HfTiO4 in Cm
functional: r2SCAN
remark: without LO-TO splitting
top zone-centre optical mode: 882 cm-1

calcite-type CdCO3
functional: PBE
harmonic average of the effective mass of holes over crystal directions: 1.804 mₑ

InAlNSb in No. 6, +1.6% (001) biaxial strain
functional: optB88-vdW
near-Fermi-level density of states (DOS, window half-width ≈ 0.2 eV): 0.280 states/eV per atom

GaAlNP in No. 156, -1% (0001) biaxial strain
functional: PET-OMAD-S+D3(BJ) (machine-learned potential)
remark: without LO-TO splitting
top zone-centre optical mode: 556 cm-1

SnS2 in No. 122
functional: PBEsol
remark: doubtful
unit cell dimension a: 5.710 Å

SiC in P-6m2, started as WC type
functional: LDA
near-Fermi-level density of states (DOS, window half-width ≈ 0.2 eV): 0.297 states/eV per atom
avg. Fermi velocity vF: 10.56 10⁵ m/s

FeNiB2 in No. 38
functional: PBEsol
near-Fermi-level density of states (DOS, window half-width ≈ 0.2 eV): 0.456 states/eV per atom
avg. Fermi velocity vF: 2.971 10⁵ m/s
spin polarization near EF: 5.64 %
maximum spin magnetic moment on a single atom: 0.880 μB

Mn2SeTe in No. 187
functional: PET-OMat-S (machine-learned potential)
cell volume per atom: 21.2 Å3/atom

GeSiO4 in No. 65, uniaxial strain ∥ [010]: +1%
functional: optB88-vdW
lowest Γ-point phonon frequency excluding acoustic modes (imaginary reported as negative): 188.9 cm-1

ZrS2 in I41/amd
functional: LDA
remark: doubtful: it includes the strain energy of another functional's geometry
relative energy vs. the P21/c polymorph: 104.8 meV/atom

HfZrN2 in No. 123
functional: LDA
remark: doubtful
avg. Fermi velocity vF: 10.18 10⁵ m/s

Cr2WMoN4 in No. 156, P3m1 atomic arrangement with 4% mixed pairs
functional: MACE-MPA-0 (machine-learned potential)
ΔE relative to the P3m1 ordered structure (9% unlike pairs): 6.255 meV/atom

BaSnP2O8 in No. 164
functional: PET-OMat-S (machine-learned potential)
remark: without LO-TO splitting
top zone-centre optical mode: 1137 cm-1

GeBiSbTe4, ultrathin sheet
functional: HSE06@PBE
calculated VBM–CBM gap: 1.21 eV

SnZnO2 in P4mm
functional: PBE+D3
calculated VBM–CBM gap: 1.49 eV

Al4PAs3 in Cm
functional: r2SCAN
remark: without LO-TO splitting
top zone-centre optical mode: 412 cm-1